Calculated properties

r²SCAN run on SrIr2B2 [Fddd], neutral Sr vacancy (VSr), 30 atoms per supercell finished: average outward relaxation of the first-neighbor shell around the defect = -0.005 Å, largest host-atom relaxation distance = 0.048 Å